DFT results

Compound & System & Method & Shortest Cu-Al distance [Å] & Shortest Cu-Cu distance [Å] & Expansion normal to the boundary, relative to the clean one [Å] \\
\hline
Cu-decorated Σ3(112)/[1-10] STGB in fcc-Al & substitutional (Al replaced), solute loading 5.12 atoms per nm² & r²SCAN & 2.55 & 2.82 & -0.56 \\